Cd6Se5Te (#6), point defect Ga_Cd (site 5 of 6), substituted fraction x = 1/12 by SevenNet-l3i5+D3(BJ) (machine-learned potential) → ΔE_sub 0.05 eV
(110)-oriented Ti5CN4 surface (#139), slab thickness = 8.4 Å by HSE (remark: doubtful: it includes the strain energy of another functional's geometry) → γ_surf 1.47 J/m^2
(010)-oriented In2AlNP2 surface (#44), slab thickness = 9.8 Å by MACE-MPA-0 (machine-learned potential) → γ_surf 0.66 J/m^2
Bi4Si3O12 (I-43d), Hf substituting for Bi, 1 in 8 by r2SCAN+rVV10 → ΔE_sub -3.56 eV
(10-11)-oriented NbMo6 surface (#166), slab thickness = 7.6 Å by GGA-PBEsol → γ_surf 3.47 J/m^2
BaVS2O8 (R-3), neutral S vacancy, 36-atom cell by r2SCAN+D3(BJ) → net spin magnetic moment per cell 3 μB, largest atomic spin magnetic moment 0.803 μB
(010)-oriented CoCu7 surface (#11), slab thickness = 6.2 Å by HSE (remark: doubtful: it includes the strain energy of another functional's geometry) → γ_surf 1.52 J/m^2
(110)-oriented CuAuSn surface (#216), slab thickness = 10.7 Å by r²SCAN → electron work function 4.62 eV
(001)-oriented MoCoNi2 surface (#63), slab thickness = 4.1 Å by EAM (force field) → γ_surf 1.71 J/m^2
Fe5NiB6 (#38), point defect Se_B (site 1 of 4), substituted fraction x = 1/18 by GGA-PBEsol → electronic DOS in a window of about ±0.4 eV centered on the Fermi energy 0.667 states/eV per atom, spin polarisation in the vicinity of the Fermi level -24.13 %, net spin magnetic moment per cell 8.671 μB, largest atomic spin magnetic moment 0.769 μB
CoSeBr (#12), 2D sheet, 4-layer slab by r2SCAN+rVV10 (remark: doubtful) → hole conductivity effective mass (directional harmonic mean) 2.634 m_e
Ca6RhPt (#38), neutral point defect Vac_Ca (site 1 of 4), calculated in a cell of 24 atoms by r²SCAN → electronic DOS in a window of about ±0.4 eV centered on the Fermi energy 0.574 states/eV per atom
(10-10)-oriented Sc2HfZn6 surface (#191), slab thickness = 12.9 Å by HSE (remark: doubtful: it includes the strain energy of another functional's geometry) → γ_surf 1.55 J/m^2
(001)-oriented Cr2Rh3Pt4 surface (#12), slab thickness = 15.3 Å by r²SCAN (remark: not the ground state; doubtful) → electronic DOS in a window of about ±0.2 eV centered on the Fermi energy 1.103 states/eV per atom, spin polarisation in the vicinity of the Fermi level 35.44 %, largest atomic spin magnetic moment 3.215 μB
NbMoN (P4/nmm) by GGA-PBEsol → lowest zone-center optical phonon frequency (negative if imaginary) 142.4 cm⁻¹
Co2AuSi4 (R-3m), Ga substituting for Si (10-fold site), 1 in 16 by PET-OMat-S (machine-learned potential) → ΔE_sub 0.64 eV
Mg8Ag6Sn, film with its surfaces parallel to the (10-11) planes, roughly 13 angstroms thick, using the ordered phase's crystallographic axes, outermost silver atoms replaced by palladium by GGA-PBEsol → average distance from each atom to its closest neighbor 2.709 Å, vertical distance between the top and bottom atoms 10.95 Å, substituent–host nearest-neighbor distance in the film 2.585 Å
NaBaBO3 (#12), neutral point defect Vac_Ba, 48-atom simulation cell, with respect to the elemental phases by PBEsol+D3(BJ) (remark: doubtful: it includes the strain energy of another functional's geometry) → energy of formation 8.96 eV
(100)-oriented ordered Zr0.5Ti0.5AsTe surface (#44), slab thickness = 5.4 Å by TM → electronic DOS in a window of about ±0.2 eV centered on the Fermi energy 0.618 states/eV per atom
CoAuCuSn3 (#164) by r²SCAN → lattice parameter a 4.087 Å, cell length c 15.85 Å
RbMnI3 (#194), point defect Co_Mn, substituted fraction x = 1/6 by HSE (remark: doubtful) → theoretical largest eigenvalue gap in the neighborhood of the Fermi level 2.890 eV
IrTe5 (C2/m), (010) surface, 4.1 Å film by r²SCAN → electron work function 4.43 eV
(111)-oriented Mg6Si2N surface (#225), slab thickness = 4.9 Å by LDA (remark: doubtful) → electronic DOS in a window of about ±0.2 eV centered on the Fermi energy 0.409 states/eV per atom
MnFe3Co (Imm2) by HISS → theoretical E_g 0.00 eV
VPt3 (#194) by TM → electronic DOS in a window of about ±0.2 eV centered on the Fermi energy 0.914 states/eV per atom, spin polarisation in the vicinity of the Fermi level 36.31 %, largest atomic spin magnetic moment 0.913 μB; vs experimental value: VPt3 (phase not stated): ordered moment = 1 μB (for V, 1.7 K, atomically ordered)
BaAgO2 (Cmmm) by HSE → bulk modulus B 92 GPa
PdGeS3, point defect Fe_Pd in a sheet, substituted fraction x = 1/4 by r²SCAN (remark: doubtful) → electron affinity 4.90 eV
ordered GeS0.4Se0.2Te0.4 (#8) by GGA-PBEsol → smallest interatomic separation 2.462 Å
Ca5MnP4 (#8) by r2SCAN+rVV10 (remark: not the ground state) → largest atomic spin magnetic moment 4.234 μB
RuIrO4 (#109) by HSE → bulk modulus B 311 GPa
(110)-oriented Sr2Mn2SnO8 surface (#12), slab thickness = 15.5 Å by GGA-PBEsol → ionisation energy 4.13 eV
PbO2 (#62), point defect H_O (4-fold site), substituted fraction x = 1/16 by AM05 → electronic DOS in a window of about ±0.4 eV centered on the Fermi energy 0.083 states/eV per atom